DFT results

compound & space group & system & functional & remark & result \\
\hline
Ge & #227 & fully relaxed (111)[$\bar{1}$$\bar{1}$2] shear deformation & DFT (r2SCAN) & - & stiffness of the softest long-wavelength acoustic mode at a shear strain of 14% 21.2 GPa; stiffness of the softest long-wavelength acoustic mode at a shear strain of 21% 12.1 GPa \\
Ir & #225 & tensile loading in the [221] direction, uniaxial stress state & DFT (r2SCAN) & - & minimum eigenvalue of the acoustic tensor at 5% tensile strain 130.7 GPa \\
NiAl & Pm-3m & in shear on (123) along [-1-11], other stresses relaxed & DFT (r2SCAN) & - & stiffness of the softest long-wavelength acoustic mode at a shear strain of 35% 16.1 GPa \\
Mo & #229 & tensile loading in the [111] direction, uniaxial stress state & DFT (r2SCAN) & past the first instability in r2SCAN & minimum eigenvalue of the acoustic tensor at 22.5% tensile strain 32.8 GPa \\
MgO & #225 & tensile loading in the [111] direction, uniaxial stress state & DFT (r2SCAN) & - & minimum eigenvalue of the acoustic tensor at 15% tensile strain 9.9 GPa \\
NiSi & #62 & MnP-type, b < a < c, uniaxial tension along [011], all other stress components relaxed & DFT (r2SCAN) & the structure may change to another form before the highest stress & minimum eigenvalue of the acoustic tensor at 18.8% tensile strain 19.9 GPa \\
Al & #225 & fully relaxed (110)[1$\bar{1}$0] shear deformation & DFT (r2SCAN) & past the first instability in r2SCAN & stiffness of the softest long-wavelength acoustic mode at a shear strain of 20% 2.5 GPa \\
GaN & #186 & WZ, (10$\bar{1}$0)[$\bar{1}$2$\bar{1}$0] shear loading, other σ$_{ij}$ = 0 & DFT (r2SCAN) & - & stiffness of the softest long-wavelength acoustic mode at a shear strain of 24.5% 20.8 GPa \\
Au & Fm-3m & in tension along [100], other stresses relaxed & DFT (r2SCAN) & - & minimum eigenvalue of the acoustic tensor at 5% tensile strain 3.3 GPa; minimum eigenvalue of the acoustic tensor at 7.5% tensile strain -0.9 GPa \\
AlRu & #221 & under negative hydrostatic pressure & DFT (r2SCAN) & run without spin, though a magnetic state lies lower at the highest stress & stiffness of the softest long-wavelength acoustic mode at 8% mean linear strain 47.0 GPa; stiffness of the softest long-wavelength acoustic mode at 10% mean linear strain 40.2 GPa \\
Co & P63/mmc & in compression along [10-10], other stresses relaxed & DFT (PBEsol) & - & stiffness of the softest long-wavelength acoustic mode at 8% compressive strain 18.9 GPa \\
HfO$_2$ & #14 & baddeleyite, a < b < c, β = 100°, (001) biaxial loading, ε$_{xx}$ = ε$_{yy}$ > 0, σ$_{zz}$ = 0 with z normal to the plane & DFT (r2SCAN) & - & effective elastic constant of the slowest sound wave at a biaxial strain of 5.5% 43.4 GPa \\
ZrO$_2$ & #137 & tetragonal structure, in shear on (010) along [100], other stresses relaxed & DFT (r2SCAN) & - & stiffness of the softest long-wavelength acoustic mode at a shear strain of 7% 6.1 GPa \\
TaN & #187 & WC structure, (10$\bar{1}$0) biaxial tension, equal in-plane strains, zero out-of-plane normal stress & DFT (r2SCAN) & - & effective elastic constant of the slowest sound wave at a biaxial strain of 12% 25.2 GPa \\
SiO$_2$ & #152 & α-quartz phase, tensile loading in the [0001] direction, remaining stresses relaxed to zero & DFT (r2SCAN) & - & minimum eigenvalue of the acoustic tensor at 30% tensile strain 25.7 GPa; minimum eigenvalue of the acoustic tensor at 42.5% tensile strain 12.2 GPa; minimum eigenvalue of the acoustic tensor at 45% tensile strain 10.3 GPa \\
Ga$_2$O$_3$ & #12 & β-Ga2O3 type, a > c > b, monoclinic angle 104°, pure shear stress on the (100) plane in the [011] direction & DFT (r2SCAN) & - & stiffness of the softest long-wavelength acoustic mode at a shear strain of 21% 14.1 GPa \\
WSi$_2$ & #139 & C11b phase, under uniaxial tensile stress along [001] & DFT (r2SCAN) & - & minimum eigenvalue of the acoustic tensor at 5% tensile strain 160.0 GPa; minimum eigenvalue of the acoustic tensor at 7.5% tensile strain 131.4 GPa \\
WSe$_2$ & #194 & 2H, tensile loading ∥ [0001], uniaxial stress state & r2SCAN+rVV10 & - & minimum eigenvalue of the acoustic tensor at 8.8% tensile strain 2.6 GPa \\
TiN & #225 & tensile loading in the [100] direction, uniaxial stress state & DFT (r2SCAN) & - & minimum eigenvalue of the acoustic tensor at 7.5% tensile strain 126.6 GPa \\
TaLiO$_3$ & #161 & LiNbO$_3$-type phase, uniaxially strained normal to (10$\bar{1}$0), no Poisson relaxation & DFT (r2SCAN) & - & minimum eigenvalue of the acoustic tensor at 7.5% tensile strain 25.6 GPa \\
LiNbO3 & R3c & LiNbO3-type structure, in compression along [10-10], other stresses relaxed & DFT (r2SCAN) & - & stiffness of the softest long-wavelength acoustic mode at 12% compressive strain 31.1 GPa; stiffness of the softest long-wavelength acoustic mode at 16% compressive strain 5.6 GPa \\
Ru & Fm-3m & in tension along [100], other stresses relaxed & DFT (r2SCAN) & - & minimum eigenvalue of the acoustic tensor at 5% tensile strain 122.6 GPa \\
CoSi$_2$ & #225 & CaF2-type, under pure shear stress on (111) along [$\bar{1}$$\bar{1}$2] & DFT (r2SCAN) & past the first instability in r2SCAN & stiffness of the softest long-wavelength acoustic mode at a shear strain of 14% 23.3 GPa; stiffness of the softest long-wavelength acoustic mode at a shear strain of 24.5% 39.7 GPa; stiffness of the softest long-wavelength acoustic mode at a shear strain of 38.5% -8.1 GPa \\
Ta & #229 & under uniaxial compression along [100], all other stress components relaxed & DFT (r2SCAN) & - & stiffness of the softest long-wavelength acoustic mode at 5% compressive strain 33.5 GPa \\
Rh & #225 & uniaxial deformation normal to the (100) planes, Poisson effect suppressed & DFT (r2SCAN) & run without spin, though a magnetic state lies lower at the highest stress & minimum eigenvalue of the acoustic tensor at 6% tensile strain 93.1 GPa; minimum eigenvalue of the acoustic tensor at 9% tensile strain 79.2 GPa \\
ZnO & P63mc & wurtzite structure, in tension along [10-10], other stresses relaxed & DFT (r2SCAN) & - & minimum eigenvalue of the acoustic tensor at 13.8% tensile strain 14.4 GPa \\
Pt & Fm-3m & in shear on (111) along [-1-12], other stresses relaxed & DFT (r2SCAN) & a lower, probably false magnetic state was set aside; past the first instability in r2SCAN & stiffness of the softest long-wavelength acoustic mode at a shear strain of 7% -12.2 GPa; stiffness of the softest long-wavelength acoustic mode at a shear strain of 12.2% -22.5 GPa \\
C & Fd-3m & in shear on (111) along [11-2], other stresses relaxed & DFT (r2SCAN) & - & stiffness of the softest long-wavelength acoustic mode at a shear strain of 28% 97.2 GPa \\
GaAs & #216 & fully relaxed (111)[11$\bar{2}$] shear deformation & DFT (r2SCAN) & - & stiffness of the softest long-wavelength acoustic mode at a shear strain of 28% 6.4 GPa \\
Al$_2$O$_3$ & #167 & α-Al2O3 structure type, tensile axis ∥ [2$\bar{1}$$\bar{1}$0], other σ$_{ij}$ = 0 & DFT (r2SCAN) & - & minimum eigenvalue of the acoustic tensor at 10% tensile strain 55.5 GPa; minimum eigenvalue of the acoustic tensor at 12.5% tensile strain 26.4 GPa \\
BN & #216 & tensile loading in the [100] direction, uniaxial stress state & DFT (r2SCAN) & - & minimum eigenvalue of the acoustic tensor at 22.5% tensile strain 85.4 GPa; minimum eigenvalue of the acoustic tensor at 25% tensile strain 43.1 GPa \\
InP & F-43m & in compression along [110], other stresses relaxed & DFT (r2SCAN) & - & stiffness of the softest long-wavelength acoustic mode at 12% compressive strain 1.8 GPa \\